1. clean (0001) facet of Co, reaction Ta(NMe2)5 → Ta(NMe2)4* + NMe2* (Ta(NMe2)5 = pentakis(dimethylamido)tantalum), 0.84 nm² cell, gas at 10 Pa: transition-state theory on r2SCAN+rVV10 (remark: this method missed its lab check on sticking probabilities; crowded by its periodic images; the product can fall back, so it assumes a further step that takes 1 s; with estimated vibrations) log10 of the net rate per site in s⁻¹, ignoring competing reactions (150 °C) -1.1, log10 of the net rate per site in s⁻¹, ignoring competing reactions (250 °C) -2.5, log10 of the net rate per site in s⁻¹, ignoring competing reactions (350 °C) -4.7, log10 of the net rate per site in s⁻¹, ignoring competing reactions (450 °C) -6.3